ZnSn2CuO4 (space group P4mm) by LDA (remark: doubtful: it includes the strain energy of another functional's geometry) => ΔHf -1.1 eV/atom
Mg2TiGeO6 (space group R3) by RPBE (remark: doubtful: it includes the strain energy of another functional's geometry) => ΔHf -2.3 eV/atom
Al2GaAs2Sb (space group Imm2) by PBEsol => ΔHf -0.3 eV/atom
TaGe2 (space group Fddd) by PBE (remark: doubtful: it includes the strain energy of another functional's geometry) => ΔHf -0.1 eV/atom
WZrLi2O6 (space group P4/m) by r2SCAN+rVV10 => ΔHf -2.7 eV/atom
SbPN2Cl4 (space group Cm) by LDA (remark: doubtful: it includes the strain energy of another functional's geometry) => ΔHf -0.4 eV/atom
Co3PtSi8 (space group Cmmm) by PBE (remark: doubtful: it includes the strain energy of another functional's geometry) => ΔHf -0.4 eV/atom
InSc2N3 (space group Immm) by r2SCAN (remark: doubtful: it includes the strain energy of another functional's geometry) => ΔHf -1.4 eV/atom
SnNiAg2 (space group Fm-3m) by SevenNet-0 (machine-learned potential) => ΔHf 0.2 eV/atom
Ba3Y2S6 (space group I4/mmm) by PET-OMAD-S (machine-learned potential) => ΔHf -2.1 eV/atom
Cu2ReCl6 (space group R-3) by r2SCAN+rVV10 (remark: not the ground state) => ΔHf -0.8 eV/atom
AgCd2Sr (space group P4/mmm) by r2SCAN+D3(BJ) (remark: doubtful: it includes the strain energy of another functional's geometry) => ΔHf -0.2 eV/atom
RuPdPt2Ge2Si2 (space group Pm) by MACE-MPA-0 (machine-learned potential) => ΔHf -0.6 eV/atom
Mg4PdO6 (space group R-3c) by PBEsol (remark: doubtful: it includes the strain energy of another functional's geometry) => ΔHf -1.9 eV/atom
Y2Sc3N5 (space group R-3m) by LDA (remark: doubtful: it includes the strain energy of another functional's geometry) => ΔHf -2.5 eV/atom
PdPtFe2 (space group Pmmm) by PBEsol => ΔHf -0.1 eV/atom